DFT results

r2SCAN run on the bcc Mo(110) / 28.5 O atoms per nm² / bcc Mo(110) junction, listed from the bottom up, close-packed rows parallel (remark: this method missed its lab check; an idealized interface; the parted faces rebuild; a lower structure may exist) finished: W_sep (weakest cleavage plane) = 1.15 J m⁻²
PBEsol run on (202̄5) TB in WC-type TaN (remark: not checked against measurements) finished: interfacial work of separation = 5.04 J m⁻²
RPBE run on Σ5 (110)/(7-10)[001] asymmetric tilt grain boundary in bcc Nb (remark: not checked against measurements; the work of separation may be too high; may not be converged; may depend on the cell's size) finished: interfacial work of separation = 2.90 J m⁻²
PBEsol run on the Σ65 (740)[001] symmetric tilt grain boundary in fcc Rh (remark: not checked against measurements) finished: interfacial work of separation = 4.30 J m⁻²
RPBE run on Σ11 (113)[1-10] symmetric tilt grain boundary in rock-salt ZrN (remark: not checked against measurements) finished: interfacial work of separation = 1.92 J m⁻²
PBEsol run on the (41-52) twin boundary in hcp Ru (remark: not checked against measurements) finished: interfacial work of separation = 5.10 J m⁻²
r2SCAN run on Σ25 (534)[11-2] symmetric tilt grain boundary in CsCl-type RuAl (remark: not checked against measurements) finished: interfacial work of separation = 4.24 J m⁻²
PBEsol run on Σ53 (6-41)[11-2] symmetric tilt grain boundary in bcc W (remark: not checked against measurements) finished: interfacial work of separation = 5.08 J m⁻²